DFT results

harmonic transition-state theory on r²SCAN+rVV10//rev-vdW-DF2 run on the reaction NH3* → NH2* + H* on Ru(10-15) precovered with 2.2 tmm per nm², 1.35 nm² cell, tmm: trimethylenemethane (remark: the same calculation in rev-vdW-DF2 missed its lab check on clean surfaces' barriers; the layer has a lower arrangement that the search missed; counts from the reactant's rearranged layer; the top may be too high, as its layer is in a higher form than the reactant's; the search may have missed a lower arrangement of the layer; any barrier to entering the layer is left out) finished: log10 of the reaction probability per collision from the gas (300 °C, if the layer doesn't block it) = -0.5
ωB97M-V//ωB97X-D3(BJ) run on gaseous B(iPr)3, name: triisopropylborane finished: vertical ionization energy = 9.47 eV, adiabatic ionization energy = 8.60 eV
PBEsol on HSE06 geometries run on beta-Ga₂O₃, carbon-lithium pair (C_O–Li_Ga), charge +1, spin 1/2, on the Ga site with 6 O at a mean 2.00 Å and the O site with 4 Ga at a mean 2.01 Å, about Cs symmetry, nucleus: C with 2 O at 1.39 Å, 1 Ga at 2.01 Å and 1 Li at 2.11 Å, part of the defect and with the most spin (remark: this charge is never the stable one) finished: isotropic ¹³C hyperfine coupling a = 108 MHz, axial ¹³C hyperfine coupling b (A∥ = a + 2b) = 60.0 MHz, net spin on the atom (in its Voronoi cell) = 0.529 electrons
r²SCAN run on monoclinic HfO2 (P21/c), interstitial Ta, in its lowest form at each charge (remark: not checked against measurements) finished: relaxation volume (charge 0) = 14.4 Å³